DFT results

* the gas-phase reaction Ru(acac)2(CO) + C6H5OH → RuH(OC6H5)(acac)2(CO), second reactant: a molecular model of a phenolic hydroxyl; surface modeled: an oxidised carbon mask, or a resist; acac: acetylacetonate: ωB97X-D3(BJ) (remark: a species has a lower, rearranged form; the path may end in a higher isomer of the product; a species is a high-lying triplet, not what would really form) q(Ru) (Hirshfeld, product) 0.47 e